First-principles data

compound; symmetry; theory; formation energy [eV/atom]
monoclinic InSbSe; Cm; r2SCAN+rVV10; -0.41
Ne; Fm-3m; r2SCAN+rVV10; -0.07
triclinic PdSeIBr; P-1; r2SCAN+rVV10; -0.27
orthorhombic ZnSc2Se; Cmcm; r2SCAN; -1.10